DFT results

As on the O site (AsO) in trigonal yttrium oxyfluoride was studied in DD-RSH-CAM, where its As–O nearest-neighbour bond length for charge +7 equals 1.71 angstrom, its magnitude of the As displacement from its lattice site for defect charge +7 equals 2.55 angstrom, its As–O nearest-neighbour bond length for charge +5 equals 1.74 angstrom, its magnitude of the As displacement from its lattice site for defect charge +5 equals 2.48 angstrom, its As–O nearest-neighbour bond length for charge +3 equals 1.82 angstrom and its magnitude of the As displacement from its lattice site for defect charge +3 equals 2.77 angstrom.
Within HSE06, As on the O site (AsO) in PZT 50/50 (Pb₂ZrTiO₆) (R3m, #160) (at the 9b position, nearest neighbors 1 Zr, 1 Ti and 1 Pb, mean distance 2.19 Å) is found to have an As–O nearest-neighbour bond length for charge +7 of 1.69 angstrom and a magnitude of the As displacement from its lattice site for defect charge +7 of 2.74 angstrom.